Simulation summary

DFT (PBEsol) gives random vacancies on the C sublattice of hexagonal WC (tungsten carbide) (space group P-6m2) (2.9 defects per 100 lattice sites, i.e. 6% of the C sublattice) a typical nearest-neighbor distance d(C–C) of 2.83 Å, a typical separation of C from its nearest W neighbour of 2.17 Å and a typical nearest-neighbor distance d(W–W) of 2.82 Å.
DFT (PBEsol) predicts that carbon atoms inserted at random interstitial positions in cubic Ir (space group Fm-3m) (12.0 defects per 100 lattice sites) has a typical nearest-neighbor distance d(C–C) of 2.91 Å, a typical separation of C from its nearest Ir neighbour of 2.00 Å and a typical nearest-neighbor distance d(Ir–Ir) of 2.66 Å.
DFT (PBEsol) predicts that carbon atoms inserted at random interstitial positions in cubic Cu (space group Fm-3m) (2.9 defects per 100 lattice sites) has a typical nearest-neighbor distance d(C–C) of 4.31 Å, a typical separation of C from its nearest Cu neighbour of 1.89 Å and a typical nearest-neighbor distance d(Cu–Cu) of 2.49 Å.
DFT (PBEsol) gives a-Cu65C35 (from a melt-quench simulation) (remark: some light atoms bonded to each other; not fully relaxed; a learned potential made the glass) a typical C–C NN distance of 1.32 Å, a typical separation between each C atom and its closest Cu atom of 1.95 Å and a typical Cu–Cu NN distance of 2.43 Å.
DFT (PBEsol) predicts that randomly placed C atoms on N sites in TaN (space group P-6m2) (11.8 per 100 lattice sites, or 24% of the N sites) has a typical nearest-neighbor distance d(C–C) of 2.92 Å, a typical separation of C from its nearest N neighbour of 2.87 Å, a typical separation of C from its nearest Ta neighbour of 2.21 Å, a typical nearest-neighbor distance d(N–N) of 2.86 Å, a typical separation of N from its nearest Ta neighbour of 2.21 Å and a typical nearest-neighbor distance d(Ta–Ta) of 2.86 Å.